Simulation summary

Formula	Space group	System	Theory	Result	observed
cubic lithium lead fluoride (LiPbF3)	No. 221	-	r2SCAN	density 7.79 g/cm³; energy above competing phases 25 meV/atom; cohesive energy 4.18 eV/atom	-
Rb2Cu9S6	P-3m1	-	r2SCAN	density 3.67 g/cm³; energy above competing phases 73 meV/atom; cohesive energy 3.63 eV/atom; states at Fermi level 0.33 per eV per atom	-
alpha-caesium lead chloride	-	-	r2SCAN+rVV10	density 4.16 g/cm³; energy above competing phases 27 meV/atom; cohesive energy 3.37 eV/atom	density = 4.168 g/cm³ (cubic perovskite, 323 K, X-ray density)
monoclinic thallium aluminum sulfide (TlAlS2)	No. 15	-	r2SCAN	density 4.78 g/cm³; energy above competing phases 28 meV/atom; cohesive energy 3.92 eV/atom	-
tetragonal intermetallic MgOs	No. 129	-	PBE	density 10.45 g/cm³; energy above competing phases 123 meV/atom; cohesive energy 4.90 eV/atom; states at Fermi level 0.55 per eV per atom	-
rhombohedral cesium protactinium arsenide (CsPa3As4)	No. 166	-	PBE	density 8.20 g/cm³; energy above competing phases 16 meV/atom; cohesive energy 5.09 eV/atom; states at Fermi level 0.98 per eV per atom	-
tetragonal PbIO2Cl	No. 107	-	rev-vdW-DF2	density 6.56 g/cm³; states at Fermi level 0.024 per eV per atom	-
Na2MoO4	Cmcm	-	r2SCAN	density 3.29 g/cm³; energy above competing phases 36 meV/atom; cohesive energy 4.94 eV/atom	Na2MoO4 (cubic, H1_1 type, Fd-3m): density = 3.6 g/cm³
monoclinic intermetallic Ta5Ni6Sn6	No. 8	-	PBEsol	density 10.66 g/cm³; states at Fermi level 0.30 per eV per atom	-
orthorhombic calcium magnesium silicide (Ca3Mg4Si4)	No. 71	-	r2SCAN	density 2.27 g/cm³; cohesive energy 3.31 eV/atom; states at Fermi level 0.113 per eV per atom	-
tetragonal TiGeSi2O8	No. 115	-	r2SCAN+rVV10	density 3.61 g/cm³; cohesive energy 6.03 eV/atom	-
TlCaF3	R3c	-	r2SCAN	density 5.73 g/cm³; energy above competing phases 35 meV/atom; cohesive energy 4.63 eV/atom	-
Na2SiTeO6	P-1	-	r2SCAN	density 4.33 g/cm³; cohesive energy 4.56 eV/atom	-
monoclinic mercury chromium oxide (Hg2CrO5)	No. 12	-	r2SCAN+U	density 6.62 g/cm³	-
orthorhombic Ba8Ge8H3	No. 35	-	r2SCAN+rVV10	density 5.30 g/cm³; energy above competing phases 24 meV/atom; cohesive energy 3.70 eV/atom; states at Fermi level 0.26 per eV per atom	-
orthorhombic cesium platinum silicide (Cs2Pt3Si4)	No. 72	spin-paired calculation	r2SCAN+rVV10	density 6.92 g/cm³; cohesive energy 4.77 eV/atom; states at Fermi level 0.13 per eV per atom	-